[DFT-PBEsol] MnRuFeAl (R3m), neutral Mn vacancy, 32-atom cell (remark: doubtful: the average over energy may be far from the value at the Fermi level itself, and can even change the other way): density of states within about 0.4 eV of the Fermi energy = 0.850 states/eV per atom
[MS2] Mn2B (dimanganese boride) (No. 140): density of states within about 0.4 eV of the Fermi energy = 0.940 states/eV per atom
[hybrid DFT (HSE06)] TiTa2V3C3 (No. 156), nitrogen incorporated on the carbon sublattice (site 2 of 3), 16.7% N: density of states within about 0.4 eV of the Fermi energy = 0.318 states/eV per atom
[HSEsol] BaMgCu (No. 129): density of states within about 0.4 eV of the Fermi energy = 0.620 states/eV per atom
[DFT-PBEsol] RuWO5 (No. 38), nitrogen incorporated on the oxygen sublattice (next to 1 Ru and 2 W), under -0.75% of biaxial strain in the (100) plane (on the ordered crystal's own axes), 20% N: density of states within about 0.4 eV of the Fermi energy = 0.457 states/eV per atom
[hybrid DFT (HSE06)] Nb3V2N5 (P-6m2): density of states within about 0.4 eV of the Fermi energy = 0.068 states/eV per atom
[DFT-PBEsol] VNbMo2O10 (No. 99): density of states within about 0.4 eV of the Fermi energy = 0.284 states/eV per atom, spin polarization near the Fermi level = -1.82 %, maximum spin magnetic moment on a single atom = 0.409 Bohr magnetons
[DFT (LDA)] Y6Al2O (No. 225): density of states within about 0.4 eV of the Fermi energy = 0.877 states/eV per atom
[DFT (r2SCAN)] ScOsGe (P-62m), neutral Os vacancy, 27-atom cell: density of states within about 0.4 eV of the Fermi energy = 0.338 states/eV per atom
[DFT (r2SCAN)] Y4BiTe3 (No. 65): density of states within about 0.4 eV of the Fermi energy = 0.517 states/eV per atom
[r2SCAN+D3(BJ)+SOC] Zr6AuSn2 (No. 157), neutral gold on the tin site, 27-atom cell: density of states within about 0.4 eV of the Fermi energy = 1.009 states/eV per atom
[rev-vdW-DF2] K2NbCl6 (potassium hexachloroniobate(IV)) (No. 128): density of states within about 0.4 eV of the Fermi energy = 0.799 states/eV per atom
[hybrid DFT (HSE06)] CaCu4Si3 (No. 123), lead incorporated on the silicon sublattice (5-fold site), 1 in 12: density of states within about 0.4 eV of the Fermi energy = 0.272 states/eV per atom
[DFT (r2SCAN)] ordered Hf0.5Ti0.5Si2 (No. 22): density of states within about 0.4 eV of the Fermi energy = 0.327 states/eV per atom
[DFT (r2SCAN)] ordered Hf0.75Ti0.25Al2 (No. 160), zirconium incorporated on the hafnium sublattice (next to 12 Al, 1 Hf and 3 Ti), 1 in 12: density of states within about 0.4 eV of the Fermi energy = 0.359 states/eV per atom
[vdW-DF-cx] Ti4BN2 (Cmcm), As substituting for N, 1 in 12: density of states within about 0.4 eV of the Fermi energy = 0.501 states/eV per atom
[hybrid DFT (HSE06)] NpSi2 (C2/c): density of states within about 0.4 eV of the Fermi energy = 0.473 states/eV per atom, maximum spin magnetic moment on a single atom = 3.687 Bohr magnetons
[vdW-DF2] InAl8 (No. 139) (remark: doubtful): density of states within about 0.4 eV of the Fermi energy = 0.454 states/eV per atom
[rVV10] ZrSn3S5Te3 (No. 156), bromine incorporated on the sulfur sublattice (site 1 of 5), 1 in 15: density of states within about 0.4 eV of the Fermi energy = 0.365 states/eV per atom
[WC] PdNi3GeSi3 (No. 146), neutral palladium on the nickel site, 32-atom cell (remark: doubtful: the average over energy may be far from the value at the Fermi level itself, and can even change the other way): density of states within about 0.4 eV of the Fermi energy = 0.394 states/eV per atom
[DFT-PBEsol] PdIn (Pm-3m), Y substituting for Pd, 1 in 16: density of states within about 0.4 eV of the Fermi energy = 0.426 states/eV per atom
[HSEsol] YZr2Ga9 (No. 123) (remark: doubtful): density of states within about 0.4 eV of the Fermi energy = 0.326 states/eV per atom
[DFT (r2SCAN)] Sc2Pt4AlGe (No. 38), neutral aluminum on the platinum site (next to 2 Al, 1 Ge, 4 Pt and 4 Sc), 24-atom cell: density of states within about 0.4 eV of the Fermi energy = 0.317 states/eV per atom
[r2SCAN+SOC] Ti2Ir2In (No. 127), neutral iridium vacancy, 40-atom cell: density of states within about 0.4 eV of the Fermi energy = 0.594 states/eV per atom